{"formula": "monoclinic ZrO₂", "sg": "P2₁/c, no. 14", "case": "Tc_Zr, charge 0, spin 3/2, about C1 symmetry, nucleus: Tc with 6 O at 1.94 to 2.16 Å, part of the defect and with the most spin", "xc": "DD-PBE0 on HSE06 geometries", "remark": "transition-metal guests' couplings missed their lab check; the orbital term is left out, and may be large", "⁹⁹Tc Fermi-contact hyperfine constant [MHz]": -339, "⁹⁹Tc dipolar hyperfine constant b (A∥ = a + 2b) [MHz]": 7.96}
{"formula": "monoclinic IGZO", "sg": "No. 10", "case": "Tc atom occupying a Ga lattice site, Ga and Zn ordered in rows, charge 0, spin 2, about Cs symmetry, nucleus: Tc with 5 O at 2.00 to 2.20 Å, part of the defect and with the most spin", "xc": "PBEsol on HSE06 geometries", "remark": "transition-metal guests' couplings missed their lab check; the orbital term is left out, and may be large", "⁹⁹Tc Fermi-contact hyperfine constant [MHz]": -99.6, "⁹⁹Tc dipolar hyperfine constant b (A∥ = a + 2b) [MHz]": -24.3}